First-principles data

InAu5 (space group Cmmm)
functional: DFT-r2SCAN
Au 5d contribution to N(EF) in states per eV per Au atom: 0.088
In 5s contribution to N(EF) in states per eV per In atom: 0.14
In 5p contribution to N(EF) in states per eV per In atom: 0.41